Calculated properties

Q: What does r²SCAN+rVV10 give for Cr-doped Pbcn HfO2 (12.5 cat.% Cr) with compensating O vacancies on 3.12% of O sites (zero stress, one Hf28Cr4O62 special quasirandom structure (SQS))?
A: The effective coordination number of chromium is 5.2, the mean bond length of chromium atoms is 1.962 angstrom, the effective coordination number of hafnium is 5.7, the mean bond length of hafnium atoms is 2.076 angstrom, the effective coordination number of oxygen is 2.9 and the mean bond length of oxygen atoms is 2.061 angstrom.